formula	space group	method	average interband ε₂ between 800 and 2500 nm
Y₂MgIr₄Ge₃	P4̄m2	r²SCAN	27
Ca₂Tl₂N	P3̄m1	r²SCAN	16
Pt₂ZrIn	Pmmn	r²SCAN	31
Ti₂GaC MAX phase	P6₃/mmc	r²SCAN	22
YRu₂BC	Cmcm	r²SCAN	35
Ba2Ir2Si2B	C2/m	r²SCAN	14
BaZnAlSi₂	I4̄m2	r²SCAN	24
Mg₂Rh₅InB₂	P4/mbm	r²SCAN	31
Rh2Ir2Cu	P-3m1	r²SCAN	85
LaMgSi	Pnma	r²SCAN	21
Ti₄GeSiC₂	P6̄m2	r²SCAN	23
ScMgPd₄Sn₂	R3̄m	r²SCAN	17
Hf₂CoZn	P4/mmm	r²SCAN	28
La₅Si₂B₈	P4/mbm	r²SCAN	25
Sc₂Pt₉Ga	P4/mmm	r²SCAN	33
Zr₂Ir₃Ge	R3̄m	r²SCAN	41